{"compound": "a free-standing (110) film of 6 cation layers cut from tetragonal (P42/nmc) ZrO2", "system": "indexed on a 3.6 × 3.6 × 5.2 Å cell, with 2 H2O taken up on each face per 26 Å² cell", "method": "LDA on r²SCAN+rVV10 geometries", "remark": "the same calculation in r2SCAN+rVV10 missed its lab check", "surface energy (mean of both faces, relative to the crystal and free H2O at 0 K) [J/m2]": -0.63, "energy change from the bare film (per H2O taken up, negative if favorable) [eV]": -2.295}
{"compound": "third intermediate in the aqueous cleavage of the Si-N bond of Si(NHSiH3)3-NH2 (a cluster model of silicon nitride) by NH2O⁻", "system": "3 further explicit waters, etchant at 1 mol/L, associative path; at this point: adduct", "method": "ωB97M-V/SMD//B3LYP-D4", "Si-N Wiberg bond order (bond to the leaving group)": 0.35, "intrinsic atomic orbital charge on the central Si [e]": 1.67, "intrinsic atomic orbital charge on the leaving N [e]": -0.75}
{"compound": "subsurface interstitial O under the Al/Sc-terminated Al3Sc(111) surface", "system": "the most weakly bound atom of an adsorbed layer of 10.3 O atoms/nm² (9 per cell), with the others left on the surface, most stable site up to 2.15 Å deep", "method": "rev-vdW-DF2", "remark": "the layer reconstructs the surface, and other reconstructions may be lower", "largest displacement of a host atom (in the cell, from all its O atoms together) [Å]": 1.12, "strain energy of the host lattice (in the cell, from all its O atoms together) [eV]": 2.15}
{"compound": "N2O adsorption on Ge(100)-2×1 with a single H on each atom of every dimer", "system": "coverage 0.78 per nm², intact", "method": "RPBE-D3//r²SCAN+rVV10", "remark": "not checked against measurements", "adsorption energy (negative if bound) [eV]": -0.16}